Computed values

Formula & Symmetry & System & Method & Remark & E(ε) − E(0) [meV/atom] & Mean biaxial stress (tension positive) [GPa] \\
\hline
Ti4AgCu3 & Amm2 & +2% biaxial strain in the (001) plane, other dimensions held & EAM (force field) & doubtful: it relaxed to a cell whose proportions differ from the given one's by over 8% & 7.095 & 3.590 \\